First-principles data

Zn2CoNi in C2/m was studied in DFT (PBEsol), where its volume equals 11.6 Å³/atom. Within HSE06 hybrid DFT, ordered TiSi0.25Ge0.75Te in I-42m, no. 121 (remark: doubtful: it includes the strain energy of another functional's geometry) is found to have a formation energy referenced to the P4/nmm phases of TiGeTe and TiSiTe of 10.46 meV per atom.